Crystal, Case, Method, Remark, Result
SiO2(101) surface (α-cristobalite) bearing 4.9 OH/nm² as single silanols, "reaction Mo(CO)6 → Mo(CO)5* + CO (neutral ligand's displacement), 1.63 nm² surface cell", r2SCAN+rVV10, -, "ZPE correction to the activation barrier, relative to the adsorbed state -0.03 eV; ZPE(TS) − ZPE(separated reactants) -0.01 eV; ZPE correction to the adsorption energy of the unreacted adsorbed state 0.01 eV; difference in zero-point energy between the separated products and the separated reactants (products minus reactants) -0.04 eV"
Ru(0001) clean surface, "reaction OMe* → O* + CH3* (ligand's decomposition on a metal; following MeOH → OMe* + H), 1.01 nm² surface cell", r2SCAN+rVV10, -, zero-point energy difference between transition state and initial state -0.11 eV; ZPE contribution to the reaction energy ΔE -0.13 eV
clean (001) surface of GaAs in the c(4×4)β structure, "reaction AsH3(g) → AsH2* + H* (dissociative adsorption) at the two atoms of one dimer (bare As and bare As), dimer in the middle position of its block, in-plane cell area 1.28 nm²", r2SCAN+rVV10, -, "ZPE correction to the activation barrier, relative to the adsorbed state -0.06 eV; ZPE(TS) − ZPE(separated reactants) -0.03 eV; ZPE correction to the adsorption energy of the unreacted adsorbed state 0.03 eV"
otherwise H-covered 4H-SiC(000-1) with bilayer steps, "reaction CH3* + H* → CH2* + H2(g) (elimination from an adsorbed fragment; the group's H leaves with the other site's H, and its C atom bonds to that site) at an atom of a step's edge and the lower terrace's nearest (Si-CH3 and C-H), 2.62 nm² cell", r2SCAN+rVV10, -, zero-point energy difference between transition state and initial state -0.32 eV; change in zero-point energy on reaction to the separated products -0.29 eV
"Si(001)-(2×1):H surface with SB steps of the rebonded type, bare only at the reaction site", "reaction Si2H6(g) → Si2H5* + H* (dissociative adsorption; Si2H5 goes to the Ge atom and H to the Si atom) at two neighbouring rebonded atoms at a step's foot (bare Si and bare Ge), 4.73 nm² surface cell", r2SCAN+rVV10, -, "ZPE correction to the activation barrier, relative to the adsorbed state -0.03 eV; ZPE(TS) − ZPE(separated reactants) -0.01 eV; ZPE correction to the adsorption energy of the unreacted adsorbed state 0.02 eV; zero-point vibrational energy (ZPVE) correction to the reaction energy of the product relative to the separated reactants 0.04 eV"
"Si(001)-2×1 surface with a single subsurface Sn atom beneath the reactive site, otherwise clean", "reaction H* + H* → H2(g) (recombinative desorption) at the two atoms of one dimer (Si-H and Si-H), 2.36 nm² surface cell", r2SCAN+rVV10, -, zero-point energy difference between transition state and initial state -0.10 eV; change in zero-point energy on reaction to the separated products -0.16 eV
Ge(110) surface covered with adsorbed hydrogen, "reaction Si3H8(g) + H* → Si2H5* + SiH4(g) (exchange with a surface group; the molecule's Si atom gives one of its own H atoms to the leaving group, and takes the surface's) at a surface Ge atom, 1.36 nm² surface cell", r2SCAN+rVV10, -, "ZPE correction to the activation barrier, relative to the adsorbed state -0.03 eV; ZPE(TS) − ZPE(separated reactants) -0.01 eV; ZPE correction to the adsorption energy of the unreacted adsorbed state 0.02 eV; difference in zero-point energy between the separated products and the separated reactants (products minus reactants) 0.00 eV"
hydroxylated hexagonal La2O3(0001) with a surface OH concentration of 10.0 × 10¹⁴ cm⁻², "reaction O-H* + O-Hf(NMe2)3* → (O)2Hf(NMe2)2* + HNMe2 (later ligand exchange; following O-H* + Hf(NMe2)4 → O-Hf(NMe2)3* + HNMe2; the grafted Hf is bonded to one O and two OH of the surface), 1.20 nm² surface cell", r2SCAN+rVV10, -, zero-point energy difference between transition state and initial state -0.10 eV; change in zero-point energy on reaction to the separated products 0.03 eV
Ir(111) clean surface, "reaction Br* + H* → HBr (ligand's removal by adsorbed hydrogen; following HBr → Br* + H*), 1.02 nm² surface cell", r2SCAN+rVV10, -, zero-point energy difference between transition state and initial state -0.06 eV; change in zero-point energy on reaction to the separated products -0.05 eV
Si(111) surface covered with adsorbed chlorine, "reaction H(g) + Cl* → HCl(g) (abstraction by a radical) at a surface Si atom, 1.15 nm² surface cell", r2SCAN+rVV10, -, "ZPE correction to the activation barrier, relative to the adsorbed state -0.01 eV; ZPE(TS) − ZPE(separated reactants) 0.02 eV; ZPE correction to the adsorption energy of the unreacted adsorbed state 0.02 eV; difference in zero-point energy between the separated products and the separated reactants (products minus reactants) 0.14 eV"
clean Si0.75Ge0.25(001)-(2×1) strained to Si (−1.0%), "reaction Si2H6(g) → Si2H5* + H* (dissociative adsorption) at the two atoms of one dimer (bare Ge and bare Ge), 2.36 nm² surface cell", r2SCAN+rVV10, one random arrangement of the alloy, "ZPE correction to the activation barrier, relative to the adsorbed state -0.05 eV; ZPE(TS) − ZPE(separated reactants) -0.02 eV; ZPE correction to the adsorption energy of the unreacted adsorbed state 0.03 eV; zero-point vibrational energy (ZPVE) correction to the reaction energy of the product relative to the separated reactants 0.02 eV"
clean Si0.75Ge0.25(001)-(2×1) strained to Si (−1.0%), "reaction Al (adatom) + Si (top layer) → Al (top layer) + Si (adatom) (an adatom's exchange into the top layer), 2.36 nm² surface cell", r2SCAN+rVV10, one random arrangement of the alloy, zero-point energy difference between transition state and initial state -0.02 eV; ZPE contribution to the reaction energy ΔE 0.00 eV